With LAK, we obtain for tetragonal strontium molybdate (space group I4<sub>1</sub>/amd) a theoretical band gap of 4.3 eV.
Calculations on hexagonal Mg-Zn-Pb compound MgZnPb (space group P6<sub>3</sub>/mmc) with HSE06 yield a theoretical band gap of 0.0 eV.
With BLYP, we obtain for Ni2AuSn4 (space group R-3m) (at 8 GPa) a theoretical band gap of 0.0 eV.
With PBEsol+DMFT, we obtain for hexagonal Nb-Au-Al compound NbAuAl (space group P6<sub>3</sub>/mmc) a theoretical band gap of 0.0 eV.
Calculations on Co4RuSi5 (space group P4/m) with HSE06 yield a theoretical band gap of 0.0 eV.
Calculations on tetragonal Au<sub>2</sub>GaAsSe<sub>4</sub> (space group I-4) with LAK yield a theoretical band gap of 0.6 eV.
Calculations on LiScPb2O6 (space group P-31m) with LAK yield a theoretical band gap of 1.9 eV.
With PBEsol, we obtain for monoclinic Sc<sub>3</sub>MoN<sub>4</sub> (scandium molybdenum nitride) (space group P2/c) a theoretical band gap of 0.0 eV.